Q: What does HSE06 ΔSCF on r2SCAN+rVV10 geometries give for a surface Al atom (bonded to 3 O, and to N of the adsorbate; 0.3 Å above the adsorbate-free surface's top heavy atom) beside intact adsorbed NMe3 on clean α-Al$_{2}$O$_{3}$(0001) slab (adsorption density 0.73 nm⁻²)?
A: The Al 2p3/2 binding energy shift relative to the substrate peak is -0.52 eV.